Simulation summary

r2SCAN+rVV10 shifted to the HSE06 gap predicts that C8H8Cl2N4Zn in Ccce has a refractive index at long wavelengths of 1.75, an electronic permittivity of 3.07, a refractive index at 589 nm of 1.79, a birefringence at long wavelengths of 0.018, a birefringence at 589 nm of 0.014 and a Abbe number of 24.
r2SCAN shifted to the HSE06 gap+SOC predicts that Au4P2RbTl in I-4 has a refractive index at long wavelengths of 3.50, an electronic permittivity of 12.3, a refractive index at 589 nm of 3.59, a birefringence at long wavelengths of 0.655, a birefringence at 589 nm of 1.163 and an onset of direct absorption at 1 per μm of 1.39 eV.
r2SCAN+rVV10 shifted to the HSE06 gap predicts that Ra3S2Se in P-3m1 has a refractive index at long wavelengths of 2.11, an electronic permittivity of 4.46, a refractive index at 589 nm of 2.21, a birefringence at long wavelengths of 0.002, a birefringence at 589 nm of 0.002 and a Abbe number of 14.
r2SCAN+rVV10 shifted to the HSE06 gap predicts that NbSeSBr2 in P-1 has a refractive index at long wavelengths of 2.53, an electronic permittivity of 6.40, a refractive index at 589 nm of 2.74, a birefringence at long wavelengths of 0.161, a birefringence at 589 nm of 0.242 and an onset of direct absorption at 1 per μm of 2.48 eV.
r2SCAN shifted to the HSE06 gap gives O6PuSrY in P-31c a refractive index at long wavelengths of 2.06, an electronic permittivity of 4.25, a refractive index at 589 nm of 2.15, a birefringence at long wavelengths of 0.162, a birefringence at 589 nm of 0.184 and a Abbe number of 14.
r2SCAN shifted to the HSE06 gap gives Ag2AlAuF6 in C2/m a refractive index at long wavelengths of 1.85, an electronic permittivity of 3.41, a refractive index at 589 nm of 1.92, a birefringence at long wavelengths of 0.258, a birefringence at 589 nm of 0.346 and a Abbe number of 14.
r2SCAN+rVV10 shifted to the HSE06 gap predicts that Br6ClSTa3 in P3m1 has a refractive index at long wavelengths of 2.58, an electronic permittivity of 6.64, a refractive index at 589 nm of 2.46, a birefringence at long wavelengths of 0.338, a birefringence at 589 nm of 0.422 and an onset of direct absorption at 1 per μm of 1.59 eV.
r2SCAN+U shifted to the HSE06 gap gives CaMn3Sn4O12 in Im-3 a refractive index at long wavelengths of 1.99, an electronic permittivity of 3.95, a refractive index at 589 nm of 2.05, an onset of direct absorption at 1 per μm of 2.73 eV, a calculated onset above band gap of 0.90 eV and an onset of direct absorption at 10 per μm of 4.49 eV.
r2SCAN+rVV10 shifted to the HSE06 gap gives Ag2Cl6CuSr in P1 a refractive index at long wavelengths of 2.01, an electronic permittivity of 4.04, a birefringence at long wavelengths of 0.336, a birefringence at 589 nm of 1.317, an onset of direct absorption at 1 per μm of 1.85 eV and a calculated onset above band gap of 0.01 eV.
r2SCAN shifted to the HSE06 gap+SOC predicts that Cl6Cs2IrTl in Fm-3m has a refractive index at long wavelengths of 1.98, an electronic permittivity of 3.92, a refractive index at 589 nm of 2.06, a Abbe number of 15, an onset of direct absorption at 1 per μm of 3.46 eV and a calculated onset above band gap of 0.64 eV.
r2SCAN shifted to the HSE06 gap predicts that EuF7Pb in P2_1 has a refractive index at long wavelengths of 1.47, an electronic permittivity of 2.17, a refractive index at 589 nm of 1.48, a birefringence at long wavelengths of 0.021, a birefringence at 589 nm of 0.023 and a Abbe number of 75.
r2SCAN shifted to the HSE06 gap predicts that half-Heusler TiCoAs in F-43m has a refractive index at long wavelengths of 3.99, an electronic permittivity of 16.0, a refractive index at 589 nm of 4.84, an onset of direct absorption at 1 per μm of 2.70 eV, a calculated onset above band gap of 0.95 eV and an onset of direct absorption at 10 per μm of 2.71 eV.
r2SCAN+rVV10 shifted to the HSE06 gap predicts that Br4H2NdTm in P-6m2 has a refractive index at long wavelengths of 2.08, an electronic permittivity of 4.34, a refractive index at 589 nm of 2.15, a birefringence at long wavelengths of 0.078, a birefringence at 589 nm of 0.093 and a Abbe number of 25.
r2SCAN shifted to the HSE06 gap+SOC predicts that anti-K2NiF4-type Ba4Bi2O has a refractive index at long wavelengths of 3.13, an electronic permittivity of 9.78, a refractive index at 589 nm of 3.35, a birefringence at long wavelengths of 0.224, a birefringence at 589 nm of 0.312 and an onset of direct absorption at 1 per μm of 0.63 eV.
r2SCAN+U shifted to the HSE06 gap gives Mo2NaO12P3 in C2 a refractive index at long wavelengths of 1.85, an electronic permittivity of 3.42, a refractive index at 589 nm of 1.95, a birefringence at long wavelengths of 0.078, a birefringence at 589 nm of 0.294 and an onset of direct absorption at 1 per μm of 1.95 eV.
r2SCAN shifted to the HSE06 gap predicts that CaGa3LaO7 in Cmm2 has a refractive index at long wavelengths of 1.81, an electronic permittivity of 3.28, a refractive index at 589 nm of 1.84, a birefringence at long wavelengths of 0.048, a birefringence at 589 nm of 0.050 and a Abbe number of 42.
r2SCAN+rVV10 shifted to the HSE06 gap gives C5H9Cl2N3 in P2_1/c a refractive index at long wavelengths of 1.77, an electronic permittivity of 3.12, a refractive index at 589 nm of 1.81, a birefringence at long wavelengths of 0.248, a birefringence at 589 nm of 0.288 and a Abbe number of 23.
r2SCAN+rVV10 shifted to the HSE06 gap gives K2NaPaTe4 in P2/m a refractive index at long wavelengths of 2.48, an electronic permittivity of 6.17, a refractive index at 589 nm of 2.96, a birefringence at long wavelengths of 0.296, a birefringence at 589 nm of 0.732 and an onset of direct absorption at 1 per μm of 1.89 eV.
r2SCAN+U shifted to the HSE06 gap predicts that bismuth chromite in R-3c has a refractive index at long wavelengths of 2.62, an electronic permittivity of 6.87, a refractive index at 589 nm of 2.78, a birefringence at long wavelengths of 0.018, a birefringence at 589 nm of 0.008 and an onset of direct absorption at 1 per μm of 2.76 eV.
r2SCAN+rVV10 shifted to the HSE06 gap predicts that lutetium oxychloride in R-3m has a refractive index at long wavelengths of 1.89, an electronic permittivity of 3.57, a refractive index at 589 nm of 1.91, a birefringence at long wavelengths of 0.026, a birefringence at 589 nm of 0.028 and a Abbe number of 50.
r2SCAN+rVV10 shifted to the HSE06 gap predicts that Cu2Mg2Sb4Sr3 in P-3m1 has a refractive index at long wavelengths of 3.15, an electronic permittivity of 9.92, a refractive index at 589 nm of 3.91, a birefringence at long wavelengths of 0.227, a birefringence at 589 nm of 0.406 and an onset of direct absorption at 1 per μm of 1.71 eV.
r2SCAN shifted to the HSE06 gap gives FrPb(CO3)F in P-6m2 a refractive index at long wavelengths of 1.80, an electronic permittivity of 3.22, a refractive index at 589 nm of 1.83, a birefringence at long wavelengths of 0.119, a birefringence at 589 nm of 0.128 and a Abbe number of 33.
r2SCAN+rVV10 shifted to the HSE06 gap predicts that AsHRb4 in C2/c has a refractive index at long wavelengths of 2.46, an electronic permittivity of 6.07, a refractive index at 589 nm of 2.13, a birefringence at long wavelengths of 0.151, a birefringence at 589 nm of 0.567 and an onset of direct absorption at 1 per μm of 1.02 eV.
r2SCAN shifted to the HSE06 gap gives BiMgO3 in R3 a refractive index at long wavelengths of 2.22, an electronic permittivity of 4.93, a refractive index at 589 nm of 2.39, a birefringence at long wavelengths of 0.039, a birefringence at 589 nm of 0.041 and an onset of direct absorption at 1 per μm of 2.63 eV.
r2SCAN+U shifted to the HSE06 gap predicts that F8Ra2U in C2/m has a refractive index at long wavelengths of 1.60, an electronic permittivity of 2.57, a refractive index at 589 nm of 1.61, a birefringence at long wavelengths of 0.009, a birefringence at 589 nm of 0.009 and a Abbe number of 80.
r2SCAN+U shifted to the HSE06 gap predicts that Cr2NiO24P6V3 in P1 has a refractive index at long wavelengths of 1.90, an electronic permittivity of 3.61, a refractive index at 589 nm of 1.87, a birefringence at long wavelengths of 0.027, a birefringence at 589 nm of 0.318 and an onset of direct absorption at 1 per μm of 1.79 eV.
r2SCAN+rVV10 shifted to the HSE06 gap gives As2CaK2Zn in Ibam a refractive index at long wavelengths of 2.65, an electronic permittivity of 7.01, a refractive index at 589 nm of 3.23, a birefringence at long wavelengths of 0.192, a birefringence at 589 nm of 0.178 and an onset of direct absorption at 1 per μm of 1.93 eV.
r2SCAN shifted to the HSE06 gap gives lutetium pyrogermanate in P-1 a refractive index at long wavelengths of 1.87, an electronic permittivity of 3.50, a refractive index at 589 nm of 1.90, a birefringence at long wavelengths of 0.026, a birefringence at 589 nm of 0.026 and a Abbe number of 53.
r2SCAN shifted to the HSE06 gap gives rubidium chlorate in R3m a refractive index at long wavelengths of 1.61, an electronic permittivity of 2.60, a refractive index at 589 nm of 1.63, a birefringence at long wavelengths of 0.161, a birefringence at 589 nm of 0.170 and a Abbe number of 58. In the lab, it shows a refractive index of 1.572 (at 589 nm, in the basal plane).
r2SCAN shifted to the HSE06 gap gives CdO6PdPt2 in Cmmm a refractive index at long wavelengths of 2.78, an electronic permittivity of 7.71, a refractive index at 589 nm of 3.07, a birefringence at long wavelengths of 0.065, a birefringence at 589 nm of 0.237 and an onset of direct absorption at 1 per μm of 2.27 eV.
r2SCAN+rVV10 shifted to the HSE06 gap predicts that BiLiOS in Pca2_1 has a refractive index at long wavelengths of 3.36, an electronic permittivity of 11.3, a refractive index at 589 nm of 4.61, a birefringence at long wavelengths of 1.467, a birefringence at 589 nm of 3.033 and an onset of direct absorption at 1 per μm of 1.41 eV.
r2SCAN shifted to the HSE06 gap+SOC gives NaPaF6 in Fm-3m a refractive index at long wavelengths of 1.37, an electronic permittivity of 1.88, a refractive index at 589 nm of 1.38, a Abbe number of 69, an onset of direct absorption at 1 per μm of 7.23 eV and a calculated onset above band gap of 0.60 eV.